DFT-r2SCAN run on perovskite SrIrO3 in Pnma finished: shear modulus = 64 GPa, Young's modulus = 172 GPa